crystal	space group	system	method	remark	result
amorphous In-Ga-Zn oxide (In:Ga:Zn = 4:1:1)	-	In atom (neighbours O at 2.18, 2.19, 2.30, 2.37 and 2.45 Å; H at 1.72 Å; nearest metal Ga at 3.10 Å; 1.72 Å from the defect) at an O vacancy with one H 3.2 Å away (charge -1; as H on metal; the missing O was bonded to 2 In, 1 Ga and 1 Zn; the metals nearest to the vacant site are Ga at 1.5 Å, In at 1.9 Å, In at 2.1 Å, Ga at 3.7 Å and In at 3.8 Å)	HSE06 ΔSCF on r2SCAN geometries	not checked against measurements; a learned potential made the glass; it may ionize in a larger cell; metals trap two of the electrons, and in HSE06 such forms are almost never as stable as charge +1; includes a lasting rearrangement of the glass; without the cell's charged background, about 0.2 eV higher per unit of positive charge	core-electron binding energy shift ΔCEBE of In 3d from the In mean in the defect-free film 0.00 eV
amorphous In-Ga-O with In:Ga = 1:5	-	Ga atom (bonded to 4 O; 3.62 Å from the defect) at an O vacancy holding one H (charge +1; as H on metal; the missing O was bonded to 4 Ga; nearest metals Ga at 1.9 Å, Ga at 2.2 Å, Ga at 2.3 Å, Ga at 2.5 Å and Ga at 3.3 Å)	HSE06 on r2SCAN geometries	such values missed their lab check; a learned potential made the glass	⁷¹Ga quadrupolar coupling constant C_Q 18.7 MHz
corundum (aluminum(III) oxide)	-	Ca-Ge pair (Ca_{Al}–Ge_{Al}), charge +2, spin 1, about C1 symmetry, nucleus: O with 3 Al at 1.86 to 1.94 Å, 1 O at 2.13 Å and 1 Ca at 2.15 Å, 5.82 Å from the atom with the most spin	PBEsol on HSE06 geometries	-	Fermi contact hyperfine coupling a_iso of ¹⁷O -22.5 MHz; anisotropic ¹⁷O hyperfine coupling constant b (A∥ = a + 2b) -29.9 MHz; nuclear quadrupole coupling constant of ¹⁷O -5.04 MHz; integrated spin magnetization in the atom's Voronoi volume 0.370 electrons
zircon (ZrSiO4)	-	Y-vacancy pair (Y_{Zr}–v_{O}), q = 0, S = 1/2, approximate Cs symmetry	DD-PBE0 on HSE06 geometries	this charge is never the stable one	sum of O atomic spin populations 0.32 electrons; sum of Si atomic spin populations 0.55 electrons; sum of Y atomic spin populations 0.06 electrons; sum of Zr atomic spin populations 0.06 electrons
zinc-blende gallium monoarsenide	-	Si-vacancy pair (Si_{As}–v_{Ga}), N↑ − N↓ equivalent to 1 μB at q = -1 and 0 μB at q = -2	DD-r2SCAN	one charge is never the lowest (negative U); such values missed their lab check	vertical emission energy for radiative capture of an electron by the defect in charge state -1 0.77 eV; vertical optical transition energy for electron ionization at q = -2 0.97 eV; vertical transition energy for radiative hole capture, initial charge state -2 0.38 eV; E_opt (vertical), hole photoionization to the valence band from charge -1 0.58 eV
CdS	F-43m	in shear on (111) along [11-2], other stresses relaxed	r2SCAN	-	length of the most stretched Cd–S bond at 0% shear strain 2.544 Å; length of the most stretched Cd–S bond at 1.4% shear strain 2.545 Å; length of the most stretched Cd–S bond at 3.5% shear strain 2.545 Å; length of the most stretched Cd–S bond at 7% shear strain 2.547 Å; length of the most stretched Cd–S bond at 10.5% shear strain 2.550 Å; length of the most stretched Cd–S bond at 14% shear strain 2.552 Å
TiN(111)/o-Hf0.5Zr0.5O2/TiN(111) capacitor with 5.6 excess O atoms/nm²	-	added N atom (bonded to 3 Ti at 2.00 to 2.29 Å and 2 Zr at 2.16 to 2.39 Å; 1.4 Å outside the electrode's outer plane that the polarization points away from) at interstitial N (1.4 Å outside the electrode's outer plane that the polarization points away from) in a stack	PBEsol ΔSCF on r2SCAN geometries	atoms' shifts narrowly missed their lab check; one small model of the interface; the oxide has a head-to-head domain wall; includes a wider rearrangement of the stack; atoms move off their sites	N 1s XPS peak position in binding energy (E_F = 0, calibrated to one measured peak) 396.76 eV; N 1s BE shift vs. the mean BE inside the defect-free electrode -0.48 eV; initial-state N 1s CLS vs. the mean electrode-interior line without the defect -0.50 eV; N 1s final-state shift vs. the mean peak position in the electrode interior in the absence of the defect 0.02 eV
bare (0001)-oriented titanium surface	-	surface Ti atom (bonded to H and 9 Ti, and to 2 O of the adsorbate; 0.1 Å above the adsorbate-free surface's top heavy atom) beside reacted hexafluoroacetylacetone (enol) (split into C5HF4O2 (on Ti), 2 × F (on Ti) and H (on Ti)), adsorbate coverage of 0.84 per nm²	r2SCAN+rVV10	other products may be lower	titanium–hydrogen bond length 1.98 Å; lower end of the Ti–Ti bond-length range 2.77 Å; largest bonded Ti–Ti distance 3.01 Å; shortest surface–adsorbate Ti–O distance 2.09 Å; length of the longest titanium–oxygen bond to the adsorbed species 2.17 Å
a-In–Ga–Zn–O with cation ratio In:Ga:Zn = 2:1:1	-	Zn atom (bonded to 4 O; 3.00 Å from the defect) at an O vacancy with one H 2.2 Å away (charge -1; as H on metal; the missing O was bonded to 1 In and 2 Ga; the metals nearest to the vacant site are Ga at 1.0 Å, Ga at 1.8 Å, In at 2.7 Å, In at 3.0 Å and Zn at 3.4 Å)	r2SCAN	such values missed their lab check; a learned potential made the glass; metals trap two of the electrons, and in HSE06 such forms are almost never as stable as charge +1	⁶⁷Zn NMR quadrupolar coupling parameter C_Q -13.6 MHz; quadrupolar asymmetry 0.39
TiN(111), with a full layer of O in the places of the next N, and H on one O in three	-	reaction O-H* + ZnEt2 → O-ZnEt* + C2H6 (first ligand exchange), 0.93 nm² cell	r2SCAN+rVV10	-	QTAIM (Bader) charge of the reacting H atom at the transition state 0.50 e; QTAIM (Bader) charge of the reacting Zn atom at the transition state 0.99 e; QTAIM (Bader) charge of the reacting C atom at the transition state -0.40 e
β-phase Si3N4 (0001) surface with areal densities of 6.0 NH2/nm² and 6.0 NH/nm²	-	band of the rock of NH2 bonded to Si (one mode per cell) at the reacting site before the step N-HfCl2(NH2)* + NH3 → N-HfCl(NH2)2* + HCl (earlier: HfCl4 binds at N-H and loses Cl as HCl, then NH3 replaces the grafted group's Cl with NH2, releasing HCl), 1.5 nm² supercell	PBEsol	not checked against measurements; less sure, as it couples to atoms that were held; rough, from few k-points	sum of the two in-plane components of the infrared intensity per cell 98 km/mol
wurtzite aluminium nitride	P63mc, #186	B-Sc pair (B_{Al}–Sc_{Al}), charge +1, spin 1/2, about Cs symmetry, nucleus: Sc with 4 N at 2.03 to 2.12 Å, part of the defect, 3.01 Å from the atom with the most spin	HSE06	-	integrated spin magnetization in the atom's Voronoi volume -0.001 electrons; N_d↑ − N_d↓ in the atom's PAW sphere -0.001 electrons
pristine monoclinic HfO2(001)	-	surface Hf atom (bonded to 6 O and H; 1.2 Å below the adsorbate-free surface's top heavy atom) beside intact adsorbed trisilylamine, adsorbate coverage of 0.95 per nm²	r2SCAN on r2SCAN+rVV10 geometries	the surface is metastable, as it has a lower form; at best metastable, as a reacted form is lower; a bond of the surface opens	Bader charge on Hf in the ground state 2.60 e; Bader charge on Hf in the core-hole state, including the charge of the hole 2.73 e
sublimation Al2(NHtBu)2(NMe2)4(s) → Al2(NHtBu)2(NMe2)4(g)	-	molecular solid, space group: P21/c, formula units per primitive cell: 2	rev-vdW-DF2	this method missed its lab check on differences between like compounds; probably too high, as the crystal has no thermal expansion or disorder	solid-to-vapor entropy change at 1 bar and 298 K 244 J/(mol K)
bulk InSb (F-43m) in which 1.56% of the indium sites are occupied by tin (impurity density 2.3×10²⁰ cm⁻³)	-	periodic dopant array, charge state q = 0, cell fixed to the undoped r2SCAN+rVV10 lattice, no SOC	TASK on r2SCAN geometries	the same calculation in HSE06 missed its lab check	computed change in E_g with doping (host-like valence edge to host-like conduction edge) -0.053 eV
OH-terminated anatase TiO2(001) (4.7 terminal OH nm⁻²)	-	Xe atom (bonded to 2 F) of intact adsorbed XeF2, adsorbate coverage of 0.78 per nm²	PBEsol ΔSCF on r2SCAN+rVV10 geometries	not checked against measurements; the real surface's full reconstruction is left out; at best metastable, as a reacted form is lower; less sure, as electrons probably drifted into a level that the hole pulls down	Xe 3d5/2 binding energy shift relative to Xe bonded to 2 F in gas-phase XeF2 -1.64 eV
isolated slab with 6 metal-atom layers built from bulk ferroelectric Pca21 ZrO2 in the (010) orientation	-	c as the polar axis, uptake of 2 HF per surface in a 27 Å² cell	r2SCAN+rVV10	not checked against measurements	interlayer spacing between cation layers 1 and 2 (numbered from the surface, averaged over both faces) 2.324 Å; interlayer spacing between cation layers 2 and 3 (numbered from the surface, averaged over both faces) 2.707 Å; interlayer spacing between cation layers 3 and 4 (numbered from the surface, averaged over both faces) 2.349 Å
gas-phase protolysis Cu(P(CH3)3)Cp + CH3OH → Cu(P(CH3)3)(CH3O) + CpH	-	-	ωB97M-V//ωB97X-D3(BJ)	this method missed its lab check on activation energies; the saddle lies below the separated products	enthalpy barrier at 298 K with respect to the free reactants on the singlet potential energy surface 61.2 kJ mol⁻¹
H-capped Ge(100)-(2×1) dimer surface, one H per dimer atom, after Br substitution of 4.7 H per square nanometre	-	removal of one surface atom as GeBr2(g), surface unit cell of 1.28 nm²	HSE06//r2SCAN+rVV10	not checked against measurements; an upper bound	energy cost of removal at the easiest site found, with any ligands abstracted from the surface 3.43 eV
MgO	Fm-3m	N on O's site, net spin 1 μB at charge +4 and 0 μB at charge +3	r2SCAN	it has rearranged away from the named sites; the spin is unsure; an unsure charge correction; one charge would lose its carrier to a band	mass-weighted atomic displacement between the relaxed +4 and +3 charge states 1.52 amu^½ Å; ΔR_max between charge states +4 and +3 0.20 Å
a-In–Ga–Zn–O with cation ratio In:Ga:Zn = 2:3:1	-	O atom (bonded to 2 Ga and 1 Zn; 3.17 Å from the defect) at an O vacancy holding one H (charge +1; as H on metal; the missing O was bonded to 1 In, 2 Ga and 1 Zn; nearest metals Ga at 2.0 Å, Zn at 2.1 Å, In at 2.3 Å, Ga at 2.4 Å and Ga at 3.4 Å)	r2SCAN	not checked against measurements; a learned potential made the glass; includes a lasting rearrangement of the glass; without the cell's charged background, about 0.2 eV higher per unit of positive charge; with the core hole its sign may differ	O 1s binding energy shift in the initial-state approximation, relative to the O mean in the pristine film -0.12 eV; defect-induced initial-state shift in the O 1s binding energy of the same atom -0.03 eV
surface reaction Ru(cyclo[CCHCHCHCH])(C2H5)(CO)2_ads → Ru(C2H5)(CO)2_ads + cyclo[CCHCHCHCH]_ads on Ru(10-11)	-	-	RPBE//rev-vdW-DF2	a ligand is bound by another atom than usual; an adsorbate's ring lies on the surface, and has nearly left its metal	activation energy from the adsorbed reactant 0.63 eV
In at the Σ5 (001) twist grain boundary in bcc Mo	-	one solute atom per 0.99 nm²	RPBE	only its sign in r2SCAN was checked against measurements	change in ideal work of separation per segregant atom, Rice-Wang thermodynamic model, segregant at its most favourable site on either fracture surface (negative if embrittling) -1.96 eV
gas-phase oxidative addition TaHCp2 + N2H4 → TaH(NH2)2Cp2	-	-	r2SCAN-D4//ωB97X-D3(BJ)	the same calculation in ωB97M-V missed its lab check on activation energies; strong spin-orbit coupling is left out	H(TS) − H(separated reactants) at 298 K for triplet step 1 of 2 74.4 kJ mol⁻¹
MFM capacitor at V = 0 (film: Pca21 ZrO2 (001), both electrodes: TiN (111) with N termination)	-	8 cation planes thick, rock-salt TiN strained to fit the film, abrupt single-domain model, polarization counted from cubic fluorite, at the interface that the polarization points away from	r2SCAN+rVV10	not checked against measurements; an electrode reconstructed	film–electrode spacing, measured from the outermost cations to the first electrode plane 3.66 Å; interface-plane rumpling on the electrode side 0.28 Å; Q_Bader/A of the electrode's nearer half 2.67 e/nm²; mean Bader charge on the outermost oxygen atoms of the film -1.27 e; maximum O–cation rumpling at the film's termination (positive for O outward) 1.31 Å
the reaction CH2C(CH2)N* → CH2C(CH)N* + H* on Ni/Si-terminated NiSi(010) (axes b < a < c)	-	-	rev-vdW-DF2	this method missed its lab check; the surface itself rearranges	activation energy from the adsorbed reactant 1.20 eV
diamond cubic Si	Fd-3m	B on Si's site next to interstitial Ni, charge 0, spin 1/2, about Cs symmetry, nucleus: Si with 4 Si at 2.35 to 2.38 Å, 4.4 Å from the atom with the most spin, mean of 2 alike	HSE06	the isotropic part lacks core polarization	weakest principal silicon-29 hyperfine coupling -7.31 MHz; ²⁹Si A-tensor principal component of second-largest magnitude -7.67 MHz; ²⁹Si HF tensor principal value A_ii (largest in magnitude) -11.2 MHz
3-atom Zn nanocluster on the (101) face of α-cristobalite SiO2 carrying 2.4 Me3SiO groups/nm² and 2.4 OH groups/nm²	-	non-reacted adsorption configuration	r2SCAN+rVV10	this method missed its lab check; may include a change of the surface itself; an atom lies within the surface; the flat form isn't level	flat-lying to heaped or upright conversion energy -0.08 eV
a-In–Ga–Zn–O with cation ratio In:Ga:Zn = 2:1:2	-	O atom (neighbours Zn at 1.88 Å (which has 3 O), In at 2.01 Å (4 O), In at 2.08 Å (6 O); 2.96 Å from the defect) at an O vacancy holding one H (charge +1; as H on metal; the missing O was bonded to 1 In, 1 Ga and 1 Zn; nearest metals Ga at 1.9 Å, Zn at 2.2 Å, Zn at 2.7 Å, In at 3.0 Å and Ga at 3.7 Å)	LAK ΔSCF on r2SCAN geometries	not checked against measurements; a learned potential made the glass; without the cell's charged background, about 0.2 eV higher per unit of positive charge	core-electron binding energy shift ΔCEBE of O 1s from the O mean in the defect-free film -0.06 eV
amorphous In-Ga-O with In:Ga = 2:1	-	O atom (bonded to 3 In and 1 Ga; 4.00 Å from the defect) at an O vacancy holding one H (charge -1; as H on metal; the missing O was bonded to 4 In; nearest metals In at 2.1 Å, In at 2.2 Å, In at 2.3 Å, In at 2.4 Å and Ga at 2.7 Å)	LAK on r2SCAN geometries	such values missed their lab check; a learned potential made the glass; it may ionize in a larger cell; metals trap two of the electrons, and in HSE06 such forms are almost never as stable as charge +1	¹⁷O quadrupole coupling constant (C_Q) -2.36 MHz
amorphous In-Zn-O with In:Zn = 1:5	-	Zn atom (bonded to 4 O; 2.91 Å from the defect) at an O vacancy holding two H (charge 0; as two H on metals; the missing O was bonded to 2 In and 2 Zn; nearest metals Zn at 2.1 Å, Zn at 2.1 Å, In at 2.2 Å, In at 2.8 Å and Zn at 3.2 Å)	r2SCAN	such values missed their lab check; a learned potential made the glass	⁶⁷Zn NMR quadrupolar coupling parameter C_Q 15.0 MHz; quadrupolar asymmetry 0.15
Ge in place of one Ti atom 0.4 Å below the Si/Ti-terminated TiSi(210) surface	-	axes b < c < a	RPBE on rescaled rev-vdW-DF2 geometries	the same calculation in rev-vdW-DF2 missed its lab check on pure metals	formation energy of substitutional Ge on the Ti site (referenced to the elemental solids) 2.00 eV; energy change on moving the impurity to this site from an equivalent site 5.1 Å below the surface -1.98 eV